We ran HSE06 with spin-orbit coupling where it matters, averaged at 300 K, over all directions on PrRuO3 [Pnma] (remark: without spin-orbit coupling) and found that its HSE06 mean hole effective mass mh* is 3.70 m0.
When defect chalcopyrite zinc indium telluride is calculated with HSE06 with spin-orbit coupling where it matters, averaged at 300 K, over all directions, the HSE06 mean hole effective mass mh* is 0.52 m0.
We ran HSE06 with spin-orbit coupling where it matters, averaged at 300 K, over all directions on potassium tellurite [P-3] and found that its HSE06 mean hole effective mass mh* is 3.16 m0.
When chalcopyrite silver thiogallate is calculated with HSE06 with spin-orbit coupling where it matters, averaged at 300 K, over all directions, the HSE06 mean hole effective mass mh* is 0.90 m0.
We ran HSE06 with spin-orbit coupling where it matters, averaged at 300 K, over all directions on LaCuTeS [P21/c] and found that its HSE06 mean hole effective mass mh* is 0.43 m0.
When AgZn2BO4 [I-42m] is calculated with HSE06 with spin-orbit coupling where it matters, averaged at 300 K, over all directions, the HSE06 mean hole effective mass mh* is 1.45 m0.
When Ra2PrInSe5 [Cmc21] is calculated with HSE06 with spin-orbit coupling where it matters, averaged at 300 K (remark: without spin-orbit coupling), the HSE06 mean hole effective mass mh* is 0.84 m0.
When CuHg2InSe4 [I-42m] (carriers: holes) is calculated with HSE06 with spin-orbit coupling where it matters, averaged at 300 K, over all directions, the HSE06 mean hole effective mass mh* is 0.70 m0.